Crystal & Functional & Result \\
\hline
magnesium sulfide (100) (Fm-3m) with a Rb2PtC2 (10-10) (P-3m1) overlayer, fit 2 & r2SCAN+rVV10 with HSE06 band edges & valence band lineup (Rb2PtC2 measured from MgS) 3.66 eV; conduction band lineup (Rb2PtC2 measured from MgS) 1.31 eV \\
P-1 Ca2V2O7(100) on Pna21 CdP2(010) & r2SCAN+rVV10 with HSE06 band edges & valence band lineup (Ca2V2O7 measured from CdP2) -3.68 eV; conduction band lineup (Ca2V2O7 measured from CdP2) -1.29 eV \\